Formula, Space group, System, Method, Remark, "Resistivity times mean free path, ρλ (along c) [10⁻¹⁶ Ω m²]"
BaPdZn₃, "I4mm, No. 107", -, PBEsol, -, 17.95
In₃P₂As, "P3̄m1, No. 164", -, r2SCAN, -, 12.07
ZrW2B2, I4/mmm, -, r2SCAN, -, 17.32
Sc₂HfZnN, "P4/mmm, No. 123", lattice parameters set to Sc₂TiZnN values, PBEsol, -, 15.77
Ti2PtNiAl2, P-6m2, -, r2SCAN, -, 4.621
CaZn₂GeSi, "I4̄m2, No. 119", -, r2SCAN, -, 137.6
hcp Sc, -, -, MS-B86bl, -, 5.257
HfV₂C₂N, "P3m1, No. 156", -, r2SCAN, -, 46.78
Ta₂Nb₂GeSi, "P4mm, No. 99", -, PBEsol, -, 21.29
Sc₂AuGa₃, "P3m1, No. 156", -, r2SCAN, -, 85.25
VNb₄, "R3̄m, No. 166", lattice parameters set to VMo₄ values, PBEsol, -, 4.171
CaY₂Te₃, "P3̄m1, No. 164", -, r2SCAN, -, 152.2
BaMg₂Zn₂, "I4/mmm, No. 139", -, r2SCAN, -, 15.51
Hf₂S, "P6₃/mmc, No. 194", -, r2SCAN, -, 26.63
Zr₂Se, "P4/nmm, No. 129", -, r2SCAN, -, 69.69
SrMgSi₃, "I4̄m2, No. 119", lattice parameters set to SrMgAl₃ values, r2SCAN, -, 27.92
TiNb₂CN₂, "P3̄m1, No. 164", -, r2SCAN, -, 7.005
Zr₂S, "P6₃/mmc, No. 194", -, r2SCAN, -, 22.90
RuCuAl₂, "R3m, No. 160", -, r2SCAN, -, 8.379
MoRu₅, "P6̄2m, No. 189", -, PBEsol, -, 8.462
BaPdInAl, "R3m, No. 160", -, PBEsol, doubtful, 25.34
Cu2Al3, P-3m1, -, PBEsol, -, 14.41
SrCuIn₂Ge, "I4mm, No. 107", lattice parameters set to SrAuIn₂Ge values, PBEsol, -, 59.94
ordered Pd₂Ge₀.₅Si₀.₅, "P4mm, No. 99", -, r2SCAN, -, 39.09
Y4MgAg, P4/mmm, -, r2SCAN, -, 22.18
LaAu₂Zn₃, "P6/mmm, No. 191", lattice parameters set to LaRh₂Zn₃ values, PBEsol, -, 8.113
TaW4, I4/mmm, -, r2SCAN, -, 13.70
HfCuCd, "P4/nmm, No. 129", -, r2SCAN, -, 19.80
ScIr₂Al₃, "P6/mmm, No. 191", lattice parameters set to YIr₂Al₃ values, PBEsol, -, 8.510
Hf₃Ru₂Pd, "P4/mmm, No. 123", -, r2SCAN, -, 9.561
W₂AlSb₃, "P4̄m2, No. 115", -, r2SCAN, -, 33.66
Ca₃Ag₂Al, "P4/mmm, No. 123", -, r2SCAN, -, 19.16